r²SCAN+U run on Cu5Mn2O2(PO4)4 (space group C2) finished: net spin moment = 0.0 μB/atom
r²SCAN run on FeRuIrAl (space group F-43m) finished: abs(m_spin) on Fe (SOC) = 3.30 μB, abs(m_spin) on Ru (SOC) = 0.53 μB, abs(m_spin) on Ir (SOC) = 0.37 μB, net spin moment with SOC = 4.11 μB per formula unit
r²SCAN run on Ti3C2 (space group Fddd) finished: avg. Im ε_inter for λ from 800 to 2500 nm = 28
r²SCAN+rVV10 run on RhAuSb₆ (space group C2/m) finished: average volume per atom = 27 Å3/atom
r²SCAN run on ZrNiP (space group P6₃/mmc) finished: avg. Im ε_inter for λ from 800 to 2500 nm = 17
r²SCAN run on Ti2Ir2PdCuAl2 (space group P-4m2) finished: formation energy per atom = -0.8 eV/atom
r²SCAN run on La₂GaAl (space group P4/mmm) finished: formation energy per atom = -0.5 eV/atom
r²SCAN+U+rVV10 run on TlCuScCl6 (space group C2) finished: E above hull = 38 meV per atom, crystal density = 3.59 g/cm³, formation energy with SOC = -1.545 eV/atom
r²SCAN run on Mn₅GaSe₈ (space group F-43m) finished: electric field gradient Vzz at Ga = 0.00 ×10²¹ V/m²
r²SCAN run on Y₃RhPt₂In₂Ge (space group Amm2) finished: n(Ge 4p) per atom summed over filled states = 2.9, germanium 4p band centre (filled states only, Fermi level at zero) = -3.14 eV
r²SCAN run on SrIr₅Zn₇ (space group Imm2) finished: modulus of rigidity = 59.7 GPa, Young's modulus of elasticity = 158 GPa, Poisson ratio (ν) = 0.32, crystal density = 12.1 g/cm³, hydrostatic bulk modulus = 146 GPa, elastic anisotropy index Aᵁ = 0.68
r²SCAN run on Fe₃Rh₁₂Zn (space group P4/mmm) finished: Fe–Rh nearest-neighbor distance = 2.64 angstrom, shortest Rh–Rh distance = 2.66 angstrom, Rh–Zn nearest-neighbor distance = 2.67 angstrom
r²SCAN run on Ti₅VGa₆ (space group Immm) (remark: metallic, and in good metals electrons carry most of the heat) finished: bulk modulus divided by modulus of rigidity = 1.50, P-wave velocity VP = 5.98 km/s, S-wave velocity VS = 3.55 km/s, average acoustic velocity = 3.93 km/s, T_Debye = 473 K, minimum lattice thermal conductivity κ_min = 1.2 W/mK
r²SCAN+U run on Ba₂Mn(OH)₆ (space group P2₁/c) finished: mean Bader atomic volume of barium = 23.3 Å³, mean Bader atomic volume of manganese = 10.3 Å³, mean Bader atomic volume of oxygen = 15.7 Å³, mean Bader atomic volume of hydrogen = 2.3 Å³
r²SCAN run on Y₂Au₄Zn (space group C2/m) finished: mean Bader atomic volume of yttrium = 14.9 Å³, mean Bader atomic volume of gold = 24.6 Å³, mean Bader atomic volume of zinc = 16.4 Å³
r²SCAN shifted to the HSE06 gap run on KCaF₃ (space group Pnma) finished: refractive index in the long-wavelength limit = 1.41, ε∞ = 1.99, refractive index at 589 nm = 1.42, optical anisotropy Δn in the long-wavelength limit = 0.001, birefringence at a wavelength of 589 nm = 0.001, Abbe value = 100 [measured: refractive index = 1.388 (at 589 nm)]
r²SCAN run on YPtZn₁₁ (space group C2/m) finished: calculated band gap = 0.0 eV
r²SCAN+rVV10 shifted to the HSE06 gap run on rock-salt SrPo finished: absorption coefficient at 589 nm from direct transitions = 0.00 per μm, ideal PCE at 0.5 μm absorber thickness (direct transitions only) = 11.6 %
r²SCAN+U run on Sr3NiRhO6 (space group R-3c) finished: stiffness coefficient c11 = 203 GPa, stiffness coefficient c12 = 84.5 GPa, stiffness coefficient c13 = 64.2 GPa, stiffness coefficient c33 = 250 GPa, stiffness coefficient c44 = 46.2 GPa, stiffness coefficient c14 = 0.3 GPa
r²SCAN run on Sc₄IrGa₃ (space group P4/mmm) (remark: elastically unstable) finished: stiffness coefficient c11 = 106 GPa, stiffness coefficient c12 = 112 GPa, stiffness coefficient c13 = 83.5 GPa, stiffness coefficient c33 = 120 GPa, stiffness coefficient c44 = 76.8 GPa, stiffness coefficient c66 = 76.7 GPa
r²SCAN run on Sr₂IrAu₃Ge₄ (space group P-4m2) finished: σ_abs/V for a small spherical nanoparticle in water at λ = 400–700 nm = 26 μm²/μm³, σ_abs/V for a small spherical nanoparticle in water at λ = 700–1350 nm = 5.0 μm²/μm³
r²SCAN run on V₄Mn₃Fe (space group Pmmm) finished: spectral position of the reflectivity minimum = 480 nm, dip reflectance = 47 %
r²SCAN+rVV10 run on Ra2MgAs2 (space group Ibam) finished: n(As 4s) per atom summed over filled states = 1.8, occupied As 4s band center relative to the valence band maximum = -9.36 eV, n(As 4p) per atom summed over filled states = 5.0, occupied As 4p band center relative to the valence band maximum = -1.39 eV
r²SCAN run on InSn₅ (space group Cmmm) finished: Bader partial charge averaged over In sites = 0.13 e, Bader partial charge averaged over Sn sites = -0.03 e
r²SCAN+rVV10 run on C22H26N4O4 (space group P-1) finished: formation energy per atom = -0.2 eV/atom
r²SCAN run on CaLaPtAu (space group Amm2) finished: CIE 1976 lightness = 67, CIELAB red-green coordinate a* = -3, b* value = -7, C*ab = 7
r²SCAN+rVV10 run on Ba₂ZnSbSe₅ (space group Cmc2₁) finished: n(Sb 5p) per atom summed over filled states = 2.5, n(Se 4p) per atom summed over filled states = 5.0, selenium 4p band centre (filled states only, Fermi level at zero) = -1.95 eV
r²SCAN run on Zr₆InGa (space group Pm-3) finished: CIE 1976 lightness = 82, CIELAB red-green coordinate a* = 2, b* value = 0.00, C*ab = 2
r²SCAN+rVV10 run on KBeCl3 (space group C2/m) finished: E above hull = 0.0 meV per atom, energy of cohesion = 3.74 eV/atom, crystal density = 2.19 g/cm³
r²SCAN+rVV10 run on C₁₀H₁₀N₂O (space group P-1) finished: electron band mass = 5.00 m0
r²SCAN+U run on Ca3Fe2TiO8 (space group P21) finished: electron density-of-states effective mass = 7.7 m0, effective density of states in the conduction band at 300 K = 5.3e+20 cm^-3, gap to the next-higher conduction band in the same spin channel = 0.00 eV, effective mass of holes = 1.7 m0, valence-band density-of-states effective mass = 3.0 m0, valence band effective density of states Nv at 300 K = 1.3e+20 cm^-3
r²SCAN+rVV10 run on InSnSb (space group Cm) finished: Fermi-level DOS including spin-orbit effects = 0.38 per eV per atom